First-principles data

CuCl2(001) facet, reaction Cu* + 2 Cl* + CH3COOH(g) → Cu vacancy + CuCl(CH3COO)(g) + HCl(g) at a top Cu atom (originally bonded to 4 Cl), surface unit cell of 1.67 nm² / HSE06-D3(BJ)//r2SCAN+rVV10 (remark: r2SCAN+rVV10 missed its lab check on which materials etch; a lower magnetic state may exist; its electronic state is in doubt) / overall reaction energy, normalised to the number of atoms removed: 3.68 eV
cubic triniobium aluminide (Nb3Al) (Pm-3n), freestanding 0.49-nm-thick (111)-oriented thin film, 7 atomic layers, Al-terminated on both sides, T = 300 K, transport along [1-21] / RPBE on rescaled r2SCAN geometries (remark: not checked against measurements; very sensitive to the Fermi level) / width-normalised ballistic conductance for a chemical potential shift of -0.2 eV: 3.67 G₀/nm / width-normalised ballistic conductance for a chemical potential shift of -0.1 eV: 4.16 G₀/nm / width-normalised ballistic conductance for a chemical potential shift of +0.1 eV: 2.18 G₀/nm / width-normalised ballistic conductance for a chemical potential shift of +0.2 eV: 2.64 G₀/nm
β-Si3N4(10-10), initially bare, with 2 N replaced by 3 O at 3.0 per nm², recoil ejection of Si from the surface, outward normal kick of 22.08 eV, Si site with 1 Si-N and 3 Si-O bonds to the surface, 1.04 Å down from the uppermost atom, 1.32 nm² surface cell at 0 K, one trajectory / r2SCAN molecular dynamics / sphere-integrated magnetic moment on the Si after 42.68 fs: 0.30 Bohr magnetons / sphere-integrated magnetic moment on the Si after 54.22 fs: 0.36 Bohr magnetons / sphere-integrated magnetic moment on the Si after 67.65 fs: 0.44 Bohr magnetons / sphere-integrated magnetic moment on the Si after 82.33 fs: 0.50 Bohr magnetons
one oxygen atom introduced into the amorphous Ta50C25N25 structure, single cell, lowest-energy site, Ta neighbors at 1.99, 2.01 and 2.21 Å / r²SCAN (remark: a most stable site has a host atom moved to another place, and a lower one may have been missed; a learned potential made the glass) / net Bader charge of the oxygen atom: -1.23 e / approximate volume change per added O atom: 9.4 Å³ / maximum atomic displacement in the host (occurring for Ta): 2.00 Å